bare Mo(110), band of the symmetric Mo-C stretch of C bonded to three Mo, O and Ru (mixed with the skeletal bend at C bonded to three Mo, O and Ru; symmetric Ru-C stretch of C bonded to three Mo, O and Ru; the higher in wavenumber of 2 such; one mode per cell) at the reacting site after the step Ru(dmbd)(CO)3 → Ru(dmbd)(CO)2* + CO* (dmbd = 2,3-dimethylbutadiene), 1.1 nm² cell / rev-vdW-DF2 (remark: the product may have lower forms) / avg. bond length (stretching bonds): 2.207 Å
amorphous SiO2 with 4.1 OH/nm², band of the O-H stretch of weakly hydrogen-bonded OH bonded to Si (one mode per cell) at the reacting site after the step O-H* + O-Ru(EtCp)* → (O)2Ru* + EtCpH (earlier: Ru(EtCp)(dmpd) binds at O-H and loses dmpd as Hdmpd; dmpd = 2,4-dimethylpentadienyl), 1.5 nm² cell / r2SCAN+rVV10 (remark: one small patch, and a learned potential made the glass; the product may have lower forms) / avg. bond length (stretching bonds): 0.962 Å / Cartesian harmonic force constant k coupling the two atoms along their bond: 49.1 eV/Å² / d(H···O): 2.25 Å
β-Si3N4(10-10) surface terminated with 4.5 NH2 and 4.5 NH per nm², band of the Si-N stretch of NH2 bonded to Si (2 modes per cell) at the reacting site before the step N-H* + SiMe3(NMe2) → N-SiMe3* + HNMe2, 1.3 nm² cell / r2SCAN+rVV10 / avg. bond length (stretching bonds): 1.729 Å / Cartesian harmonic force constant k coupling the two atoms along their bond: 19.7 eV/Å²
hydroxylated m-HfO2(-111) with 2.3 terminal and 2.3 bridging OH groups per nm², band of the C-H stretch of CH3 bonded to C (the higher in wavenumber of 2 such; one mode per cell) at the reacting site after the step O-H* + AlEt3 → O-AlEt2* + C2H6, 1.3 nm² cell / PBEsol (remark: the product may have lower forms) / avg. bond length (stretching bonds): 1.105 Å